First-principles data

- TiGeO<sub>4</sub>(001) surface in P2<sub>1</sub>/c, 9.8 Å thick film: HSE06 ionization potential (IP) 7.91 eV
- Li2TiN2 in P-3m1, (11-20) surface, 4.6 Å film: LDA ionization potential (IP) 4.01 eV
- La<sub>2</sub>ScAg in P4mm: PBEsol wavenumber of the lowest-lying optical phonon at the Brillouin zone centre (negative if imaginary) 59.31 1/cm
- SrAuSi in P3m1: PBEsol DOS within ~0.4 eV of E<sub>F</sub> 0.552 states/eV per atom
- A15 Nb<sub>3</sub>Te, substitutional Se impurity at the Te site (Se<sub>Te</sub>), 1 out of 8: r2SCAN a-axis lattice constant 5.253 angstrom, doped-site bond distance d<sub>avg</sub>, averaged over the 12 nearest neighbours 2.905 angstrom, change in cell volume per atom -0.956 %
- Sc<sub>3</sub>GaAl<sub>2</sub>N<sub>6</sub> in Cm: r2SCAN V/N 12.6 A^3/atom
- hexagonal BaTiO<sub>3</sub> in P6<sub>3</sub>/mmc, substitutional Hf impurity at the Ti site (Hf<sub>Ti</sub>) (site 1 of 2), 1 out of 6: r2SCAN a-axis lattice constant 5.771 angstrom, lattice parameter c 14.10 angstrom, doped-site bond distance d<sub>avg</sub>, averaged over the 6 nearest neighbours 2.077 angstrom, change in cell volume per atom 2.599 %
- LaZnRhGe2 in I-4m2, neutral C interstitial, 25-atom cell: r2SCAN+SOC DOS within ~0.4 eV of E<sub>F</sub> 0.408 states/eV per atom
- AgSbTe<sub>2</sub> in P-3m1, neutral missing Te atom (v<sub>Te</sub>) (next to 6 Sb), 36-atom simulation cell, with respect to the elemental phases: BEEF-vdW (remark: doubtful: it includes the strain energy of another functional's geometry) E<sub>form</sub> -0.68 eV
- Tl4Cr2F2I3Cl3 in C2: r2SCAN magnetic moment 0.57 μB per atom
- Zr4Ti3N7 in P-1, Bi substituting for Ti (site 2 of 2), 1 in 6: SevenNet-l3i5 (machine-learned potential) substitution energy E<sub>sub</sub> 7.31 eV
- V<sub>2</sub>W<sub>7</sub>(10-10) surface in P-3m1, 11.4 Å thick film: PBEsol surface energy γ 3.76 J/m^2